With r²SCAN+rVV10//rev-vdW-DF2, we obtain for CH3N(CH3)CHC(CH2)O(ads) on Cu(111) (remark: the same calculation in rev-vdW-DF2 missed its lab check) a ΔE_f [CH4(g)/H2O(g)/NH3(g)/H2(g) reference] of 5.96 eV.